Calculated properties

BEEF-vdW gives tetragonal BaSrGa2Sn2 (P4mm) a heat of formation of -0.40 eV/atom.